First-principles data

We ran LAK with a full core hole on r²SCAN geometries on an O atom (neighbours Ga at 1.85 Å (which has 4 O), In at 2.16 Å (6 O), In at 2.16 Å (5 O); 2.09 Å from the defect) at an O vacancy (charge +2; the missing O was bonded to 2 In and 1 Ga; nearest metals In at 2.1 Å, In at 2.2 Å, Ga at 2.2 Å, In at 3.2 Å and In at 3.9 Å) in amorphous In-Ga-Zn-O (In:Ga:Zn = 4:1:1) (remark: such values missed their lab check; a learned potential made the glass) and found that its shift of the onset of the O K-edge absorption (relative to the same atom without the defect) is -0.24 eV and its shift of the centroid of the O K-edge absorption (relative to the same atom without the defect) is -0.20 eV. We ran r²SCAN with a full core hole on an O atom (of a hydroxyl; neighbours Ga at 1.95 Å (which has 4 O), Zn at 2.01 Å (4 O), In at 2.35 Å (5 O); H at 0.981 Å; 0.98 Å from the defect) at interstitial H (charge +1; as a hydroxyl; nearest metals Ga at 2.5 Å, Zn at 2.6 Å, Zn at 2.6 Å, Ga at 2.7 Å and In at 2.7 Å) in amorphous In-Ga-Zn-O (In:Ga:Zn = 1:1:2) (remark: such values missed their lab check; a learned potential made the glass) and found that its shift of the onset of the O K-edge absorption (relative to the same atom without the defect) is 2.23 eV and its shift of the centroid of the O K-edge absorption (relative to the same atom without the defect) is 0.84 eV.